Computed values

crystal  symmetry  case  theory  remark  result
intermetallic CaPd2Sn  No. 166  -  r2SCAN  -  daylight through a 10 nm film 51 %
GeTe (11-20) (R3m)/RuSb2 (010) (Pnnm) heterointerface  -  -  r2SCAN+rVV10 with HSE06 band edges  this method missed its lab check  valence offset (film less substrate) 0.48 eV
BN3Sr3  No. 123  substitutional oxygen impurity at the nitrogen site (ON), Wyckoff 1c, x = 0.5, y = 0.5, z = 0, in the chemical potential limit that most favors the defect  r2SCAN with HSE06 band edges  further charges may be stable  formation energy with Fermi level at valence band top (charge 0) 0.35 eV
AuGaTe2  P1  -  r2SCAN+rVV10  -  field gradient Vzz (Au) 38.8 ×10²¹ V/m²; field gradient's asymmetry (Au) 0.11; quadrupole coupling size (Au) 513 MHz; highest NQR line (Au) 257 MHz
magnesium aluminum chromium sulfide MgAlCrS4  No. 74  -  r2SCAN with spin–orbit coupling  -  magnetic anisotropy constant 0.029 MJ/m³; magnetic anisotropy energy 0.023 meV per magnetic atom
La4RhIrAu2  P2/m  193Ir Mössbauer spectrum  r2SCAN  -  quadrupole splitting (Ir) -0.73 mm/s; field gradient Vzz (Ir) -4.72 ×10²¹ V/m²; field gradient's asymmetry (Ir) 0.17
calcium copper rhodium oxide Ca2CuRh3O8  No. 8  -  r2SCAN  -  rms displacement at 298 K (Rh, a) 0.062 Å; rms displacement at 298 K (Rh, b) 0.061 Å; rms displacement at 298 K (Rh, c) 0.069 Å; rms displacement at 298 K (O, a) 0.081 Å; rms displacement at 298 K (O, b) 0.079 Å; rms displacement at 298 K (O, c) 0.084 Å
BiCuPdSe3  P212121  Se vacancy, site 4a at 0.23 0.13 0.91  HSE06  further charges may be stable  transition level above valence band (+2/0) 0.28 eV; transition level below conduction band (+2/0) 0.72 eV